Task: estimate the r2SCAN result for TiHf2N2 (R-3m).
Answer: magnetic moment per atom 0.0 Bohr magnetons per atom

Q: What does HSE06+D3 give for Al2Os (I4/mmm)?
A: The magnetic moment per atom is 0.0 Bohr magnetons per atom.

Task: estimate the r2SCAN result for Al2CuAgS4 (I-4).
Answer: magnetic moment per atom 0.0 Bohr magnetons per atom

Task: estimate the r²SCAN+rVV10 result for fluorite CaF2.
Answer: magnetic moment per atom 0.0 Bohr magnetons per atom